At the OFR2 level, monoclinic AlNbO4 (No. 12) (under +3% shear between [100] and [010]) shows a calculated energy gap of 3.71 eV.